Simulation summary

r²SCAN run on V₆W₅Mn (Immm, No. 71) finished: plasma frequency = 5.01 eV, rms Fermi velocity = 4.89 ×10⁵ m/s, resistivity times mean free path = 10.3 ×10⁻¹⁶ Ω m², lowest plasma frequency = 3.42 eV, highest plasma frequency = 5.99 eV, resistivity times mean free path along best axis = 7.64 ×10⁻¹⁶ Ω m²
r²SCAN run on Sc₄Ta₂Ga₃N₃ (C2/c, No. 15) finished: formation energy = -1.22 eV per atom
r²SCAN run on In3Ga4 (I4/mmm) finished: mean Bader charge (In) = 0.11 e, mean Bader charge (Ga) = -0.08 e
r2SCAN+rVV10 shifted to the HSE06 gap run on BiInSe₂ (R3m, No. 160) finished: refractive index at 589 nm (across c) = 4.99, refractive index at 589 nm (along c) = 4.94
r²SCAN run on ScIn₂F₅ (C2/c, No. 15) finished: electrons per atom (filled shells, F 2p) = 5.6, band centre from the valence band top (filled shells, F 2p) = -5.05 eV
r²SCAN run on YSc₂SnN (P4/mmm, No. 123) finished: absorption of a small sphere in water (400 to 700 nm) = 16 μm²/μm³, absorption of a small sphere in water (700 to 1350 nm) = 6.7 μm²/μm³
HSE run on K₅UO₅ (C2/m, No. 12) finished: sizes of the largest moments within atomic spheres (U) = 0.88 μB
r²SCAN run on Fe₅NiAl₆ (Cmmm, No. 65) (remark: metallic, and in good metals electrons carry most of the heat) finished: bulk over shear modulus = 1.95, longitudinal sound speed = 6.50 km/s, transverse sound speed = 3.59 km/s, mean sound speed = 4.00 km/s, Debye temperature = 512 K, minimum lattice thermal conductivity = 1.4 W/(m K)
r²SCAN run on SrCd(SeO₃)₂ (P2₁/c, No. 14) finished: distance to the next valence band = 0.00 eV
r²SCAN run on YCu₃Al₂ (P6/mmm, No. 191) finished: absorption of a small sphere in water (400 to 700 nm) = 21 μm²/μm³, absorption of a small sphere in water (700 to 1350 nm) = 6.7 μm²/μm³
r²SCAN run on CaMg₄Rh (Pmma, No. 51) finished: unscreened plasma energy of free electrons = 4.27 eV, least unscreened plasma energy over polarisations = 3.78 eV, lowest plasmon = 10.08 eV, plasmonic quality −ε1/ε2 at 633 nm = 1.0, sunlight absorbed by an opaque piece = 28 %, daylight through a 10 nm film = 38 %
r2SCAN+rVV10 shifted to the HSE06 gap run on Tl₃Tb₂HoTe₆ (C2/m, No. 12) finished: refractive index at 589 nm (along b) = 3.50, refractive index at 589 nm (along a) = 3.50, refractive index at 589 nm (perpendicular to the ab plane) = 3.56
r²SCAN run on Rb₃PaF₈ (I4/mmm, No. 139) finished: nearest neighbours (Pa–F) = 2.22 Å, nearest neighbours (Rb–F) = 2.83 Å
r²SCAN run on BaSc₄S₆ (Cmcm, No. 63) finished: mean Bader charge (Ba) = 1.45 e, mean Bader charge (Sc) = 1.76 e, mean Bader charge (S) = -1.41 e
r²SCAN run on HfZrRh (Cmcm, No. 63) finished: mean Bader charge (Hf) = 0.82 e, mean Bader charge (Zr) = 1.01 e, mean Bader charge (Rh) = -1.64 e
r²SCAN run on Zr₂Nb₂Pt (I4/mmm, No. 139) finished: formation energy = -0.48 eV per atom
r²SCAN run on Y₅Ru₂Rh (I4/mcm, No. 140) finished: formation energy = -0.42 eV per atom
r²SCAN run on Mg₃InGa₂ (P4/mmm, No. 123) finished: interband ε2 (0.5 eV) = 25, interband ε2 (0.75 eV) = 22, interband ε2 (1 eV) = 33, interband ε2 (1.25 eV) = 17, interband ε2 (1.5 eV) = 11, interband ε2 (2 eV) = 22
r²SCAN run on YMg₂Ru (Cmcm, No. 63) finished: colour CIELAB (L*) = 79, colour CIELAB (a*) = 0.00, colour CIELAB (b*) = 0.00, colour CIELAB (C*) = 0.00
r²SCAN run on Sc₂TiPd₃ (Cmmm, No. 65) finished: unscreened plasma energy of free electrons = 4.50 eV, least unscreened plasma energy over polarisations = 3.23 eV, lowest plasmon = 10.90 eV, plasmonic quality −ε1/ε2 at 633 nm = 0.53, sunlight absorbed by an opaque piece = 43 %, daylight through a 10 nm film = 48 %
r²SCAN run on Ta₆CoAl₂ (P6̄2m, No. 189) finished: elastic constant (C11) = 341 GPa, elastic constant (C12) = 120 GPa, elastic constant (C13) = 153 GPa, elastic constant (C33) = 288 GPa, elastic constant (C44) = 109 GPa
r²SCAN run on Mg3Ir4Al (P4/mmm) finished: volume = 14.4 Å³ per atom
r2SCAN+rVV10 run on C₁₂H₁₃N₃O₅ (P1̄, No. 2) finished: distance to the next valence band = 0.14 eV
r²SCAN run on Mo3Mn (Pm-3n) finished: colour CIELAB (L*) = 84, colour CIELAB (a*) = 1, colour CIELAB (b*) = 2, colour CIELAB (C*) = 3
r2SCAN+U run on CsRb₂NpBr₆ (P2₁/c, No. 14) finished: formation energy = -2.01 eV per atom
r²SCAN run on MgCu₂Au₈ (C2/m, No. 12) finished: mean interband ε2 from 800 to 2500 nm = 31
HSE run on K₂LiSnF₆ (R3̄m, No. 166) finished: computed band gap = 3.52 eV
r²SCAN run on La₃Mg₅ (Im3̄m, No. 229) finished: nearest neighbours (La–Mg) = 3.39 Å, nearest neighbours (Mg–Mg) = 3.39 Å
r²SCAN run on CuAu₅ (P6̄2m, No. 189) finished: interband ε2 (0.5 eV) = 32, interband ε2 (0.75 eV) = 7.8, interband ε2 (1 eV) = 3.5, interband ε2 (1.25 eV) = 2.6, interband ε2 (1.5 eV) = 3.1, interband ε2 (2 eV) = 7.8
r²SCAN run on Co2Fe3Sb(PO4)6 (P1), 121Sb Mössbauer spectrum finished: isomer shift against InSb (Sb) = 9.43 mm/s, quadrupole coupling (Sb) = -0.09 mm/s, field gradient Vzz (Sb) = 0.21 ×10²¹ V/m², field gradient's asymmetry (Sb) = 0.72
r2SCAN+rVV10 run on C₉H₁₃NO₂S (P2₁, No. 4) finished: elastic constant (C11) = 17.6 GPa, elastic constant (C12) = 12.0 GPa, elastic constant (C13) = 8.3 GPa, elastic constant (C22) = 19.9 GPa, elastic constant (C23) = 5.3 GPa, elastic constant (C33) = 28.7 GPa
r²SCAN run on LiLa2Pt4Si3 (P-4m2) finished: reflectance (450 nm) = 39 %, reflectance (550 nm) = 45 %, reflectance (633 nm) = 49 %, reflectance (650 nm) = 48 %